Within r²SCAN+rVV10, CsRh$_6$Te$_2$ (cesium rhodium telluride) [No. 123] (remark: the magnetic order is undecided) is found to have a magnetic moment of 0.00 μB per atom.

NaLiCaSiTe$_4$ [No. 11] was studied in DFT-HSE06, where its calculated least direct gap equals 1.70 eV and its density equals 4.10 g/cm³.

the Y-Zr-Ni compound YZrNi$_2$ [No. 38] was studied in DFT-r2SCAN, where its bulk modulus equals 103 GPa.

Within DFT-HSE06, Li$_3$Sr$_5$Ag$_2$Te$_5$F$_5$ [No. 13] is found to have a magnetic moment of 0.00 μB per atom.

Zr$_2$TiSi$_2$ (zirconium titanium silicide) [No. 127] was studied in DFT-r2SCAN, where its density equals 5.35 g/cm³, its energy above competing phases equals 21 meV/atom, its cohesive energy equals 5.98 eV/atom and its states at Fermi level equals 0.39 per eV per atom.

Within r²SCAN+rVV10, Cs$_2$Cd$_3$S$_4$ (cesium cadmium sulfide) [No. 68] is found to have a volume of 29.0 Å³ per atom.

In2BiP [I-42d] was studied in r²SCAN+rVV10, where its density equals 6.29 g/cm³, its energy above competing phases equals 37 meV/atom, its cohesive energy equals 3.00 eV/atom and its states at Fermi level equals 0.00 per eV per atom.

Na$_3$SrTaO$_5$ (sodium strontium tantalum oxide) [No. 2] was studied in DD-RSH-CAM with spin-orbit coupling, where its calculated excess of the least direct gap over the band gap by DD-RSH-CAM equals 0.00 eV.

Te2SO7 [Pmn21] was studied in DFT-HSE06, where its calculated least direct gap equals 5.03 eV.

the Ta-Nb-Ir compound TaNbIr [No. 65] was studied in DFT-r2SCAN, where its magnetic moment equals 0.00 μB per atom.

Hg$_2$TaF$_6$ (mercury tantalum fluoride) [No. 162] was studied in r²SCAN+rVV10, where its density equals 7.96 g/cm³, its energy above competing phases equals 22 meV/atom, its cohesive energy equals 4.34 eV/atom and its states at Fermi level equals 0.06 per eV per atom.

The (11$\bar{2}$3) surface plane of Sc$_3$CrO$_6$ (scandium chromium oxide) [No. 148] was studied in DFT-r2SCAN (remark: may be polar), where its surface energy equals 1.60 J/m².

Within DFT-HSE06, triclinic NaMnW2O8 [P-1] is found to have a calculated band gap of 3.28 eV.

Within DFT-r2SCAN, Fe$_2$As (iron arsenide) [No. 38] is found to have a formation energy of 0.03 eV per atom.

Within r²SCAN+rVV10, K$_2$(SH)(SeH) [No. 6] is found to have a bulk modulus of 17 GPa.

LaBi$_3$S$_8$ (lanthanum bismuth sulfide) [No. 8] was studied in DFT-HSE06, where its calculated least direct gap equals 1.91 eV.

the Ba-Ru-Al compound BaRu$_2$Al$_9$ [No. 191] was studied in DFT-r2SCAN, where its spin polarisation of the current, negative for the minority spin equals 0.00 %, its lowest plasma frequency of any direction equals 3.07 eV, its highest plasma frequency of any direction equals 4.56 eV, its resistivity times mean free path equals 20.1 10⁻¹⁶ Ω m², its resistivity times mean free path, along the best axis equals 13.5 10⁻¹⁶ Ω m² and its resistivity times mean free path, along the worst axis equals 26.7 10⁻¹⁶ Ω m².

Within r²SCAN, against HSE06's band edges, a hydrogen interstitial (H$_{\mathrm{i}}$) in Ca$_4$SnSe$_4$S [No. 12] is found to have a formation energy of interstitial H⁺ at the valence-band top of 1.11 eV.

the Hf-Os-Ga compound Hf$_{19}$Os$_{25}$Ga$_{11}$ [No. 79] was studied in DFT-r2SCAN, where its energy above competing phases equals 6 meV/atom and its cohesive energy equals 7.06 eV/atom.

Within DFT-r2SCAN, KFe$_{12}$Ge$_6$ (potassium iron germanide) [No. 189] is found to have a largest atomic moment of 2.69 μB, a magnetisation of 1.22 T, a size of the spin polarisation at Fermi level of 32 % and a lead of parallel spins over the best other order of 15.6 meV per magnetic atom.

Within DFT-r2SCAN, Mn5Ru6Sb5 [I-4] is found to have a magnetic moment of 0.00 μB per atom.

Within r²SCAN+rVV10, the (101) surface plane of Bi$_2$In$_4$S$_9$ (bismuth indium sulfide) [No. 11] is found to have a surface energy of 0.40 J/m².

the Ba-Cu compound BaCu [No. 194] was studied in DFT-r2SCAN, where its shear modulus equals 7 GPa and its Young's modulus equals 19 GPa.

an AcB$_2$C(01$\bar{1}$2) slab [No. 166] was studied in DFT-r2SCAN, where its surface energy equals 1.02 J/m².